r²SCAN+rVV10 run on polar o-HfO₂ (101) (bulk Pmn2_1, free-standing slab, 6 cation layers), indexed on a 3.4 × 5.1 × 3.8 Å cell, 1×2 cell, with 1 × (O²⁻ added on the positive face and O²⁻ taken off on the negative face) per 52 Å² cell (remark: not checked against measurements; includes the effect of the field from its faces' net charge; it may have no barrier to the lower form; only metastable) finished: half the slab's total excess 2D stress along the 5.09 Å lattice vector (tensile positive) = 0.55 N/m, half the slab's total excess 2D stress perpendicular to the 5.09 Å lattice vector (tensile positive) = 3.82 N/m, absolute in-plane excess shear stress per surface parallel to the 5.09 Å cell edge = 0.31 N/m